crystal; case; theory; remark; energy relative to the polar form [meV per 4-atom cell]
an SnS-type monolayer of GeS; at +2% biaxial strain, in a form with no polar shift, on the polar form's lattice; HSE06 on r²SCAN+rVV10 geometries; not checked against measurements; 910.24
an SnS-type monolayer of SnS; at -2% strain along the armchair axis with the other axis held, in a form with the polar displacement turned along the zigzag axis, on the polar form's lattice; r²SCAN; not checked against measurements; 155.28